Simulation summary

| formula | space group | theory | result |
|---|---|---|---|
| NOCl | Pnma | r²SCAN+D4 | crystallographic density Dx 1.79 g/cc; energy above the convex hull of competing phases 116 meV per atom |
| hexagonal RuNbAs | P-62m, #189 | DFT (r2SCAN) | ΔEf -0.5 eV atom⁻¹ |